Calculated properties

[PBEsol on HSE06 geometries] tetragonal rutile stannic oxide, N–N defect pair (N(O)–N(O)), charge +2, spin 1, about C1 symmetry, nucleus: Sn with 6 O at 2.04 to 2.07 Å, 4.58 Å from the atom with the most spin (remark: the isotropic part lacks core polarization): isotropic component of the tin-119 hyperfine tensor = 12.8 MHz, A_dip(¹¹⁹Sn) (A∥ = A_iso + 2A_dip) = 0.47 MHz